Calculated properties

Compound; Space group; Theory; Result
BaPdZnIn; R3m; r²SCAN; "unscreened Drude plasma frequency ħω_p 4.28 eV; minimum Drude plasma frequency over polarization directions 2.17 eV; lowest plasmon energy 2.85 eV; width of the transparent region above the plasmon frequency 0.00 eV; localised surface plasmon Q factor (−ε1/ε2) for 633 nm light 0.88; solar absorptance αs (opaque) 39 %"
ZrIn2Sb; P4mm; r²SCAN; "interband imaginary permittivity ε″ at 3 eV 18; interband imaginary permittivity ε″ at 5 eV 7.2"
GdScSb; P4/nmm; r2SCAN+rVV10; electronic density of states N(EF) with SO coupling 0.52 per eV per atom
K4LiCu3F12; Im-3m; r²SCAN; largest on-site spin moment (sphere-integrated) 1.03 μ_B
Li3Ni2CoO6; C2/m; HSE06; calculated minimum vertical gap between the valence and conduction bands 2.19 eV
MgTi4(PO4)6; R-3; r²SCAN; "stiffness coefficient c11 244 GPa; stiffness coefficient c12 102 GPa; stiffness coefficient c13 60.4 GPa; stiffness coefficient c33 139 GPa; stiffness coefficient c44 53.1 GPa; stiffness coefficient c14 -5.2 GPa"
Ca2LaCuSe4; Cmcm; r2SCAN+rVV10; enthalpy of formation -1.91 eV/atom
Ni2SiAs; Pbca; r²SCAN; cell volume per atom 13.2 Å³/atom
PuSe2IBr; P-1; r2SCAN+rVV10; conduction-band effective mass 42.00 m₀
CoNi3Ge4; Pm; r²SCAN; bulk elastic modulus 157 GPa
HfRuAl5; P4/mmm; r²SCAN; "interband imaginary permittivity ε″ at 0.5 eV 43; interband imaginary permittivity ε″ at 0.75 eV 18; interband imaginary permittivity ε″ at 1 eV 16; interband imaginary permittivity ε″ at 1.25 eV 15; interband imaginary permittivity ε″ at 1.5 eV 14; interband imaginary permittivity ε″ at 2 eV 22"
C26H40P2; P-1; r2SCAN+rVV10; "energy above the convex hull 87 meV/atom; crystal binding energy relative to isolated atoms 4.53 eV/atom; crystallographic density Dx 1.18 g cm⁻³"
BaPdIn2; Cmcm; r²SCAN; "450 nm reflectance 49 %; 550 nm reflectance 50 %; 633 nm reflectance 52 %; 650 nm reflectance 52 %"
ScNiAs; F-43m; r²SCAN; enthalpy of formation -1.08 eV/atom
RbAg2AsS4; I-42m; r2SCAN+rVV10; cell volume per atom 23.8 Å³/atom
SnVSbO6; P-31c; r2SCAN+U; "stiffness coefficient c11 351 GPa; stiffness coefficient c12 163 GPa; stiffness coefficient c13 147 GPa; stiffness coefficient c33 262 GPa; stiffness coefficient c44 130 GPa; stiffness coefficient c15 3.2 GPa"
CsRbMgSn; Amm2; r²SCAN; "⟨V_Bader⟩(Cs) 45.7 Å³; ⟨V_Bader⟩(Rb) 36.1 Å³; ⟨V_Bader⟩(Mg) 21.0 Å³; ⟨V_Bader⟩(Sn) 80.6 Å³"
YPt2Ag; P4/mmm; r²SCAN; bulk resistivity times mean free path along the axis where the product is largest 33.7 ×10⁻¹⁶ Ω m²
MgNi2Al; P4/mmm; r²SCAN; enthalpy of formation -0.41 eV/atom
LaCuAu2; C2/c; r²SCAN; "450 nm reflectance 43 %; 550 nm reflectance 48 %; 633 nm reflectance 51 %; 650 nm reflectance 51 %"
SrSc2O4; Pnma; r²SCAN; "stiffness coefficient c44 92.2 GPa; stiffness coefficient c55 86.8 GPa; stiffness coefficient c66 82.0 GPa"
Te2Se; R3m; GW (G₀W₀@r2SCAN); "calculated minimum vertical gap between the valence and conduction bands 0.90 eV; quasiparticle weight at the valence band maximum 0.74; Z_CBM 0.77; calculated Eg^SOC 0.44 eV; calculated minimum direct band gap with spin-orbit coupling 0.55 eV"
BiMnS2Cl; Pnma; r2SCAN shifted to the HSE06 gap; "n (E ∥ a, λ = 589 nm) 2.82; index of refraction along b at a wavelength of 589 nm 3.08; refractive index along the c axis at 589 nm 2.95"
KV4O10; Cmcm; r2SCAN+U; "reflectance dip wavelength 670 nm; dip reflectance 12 %"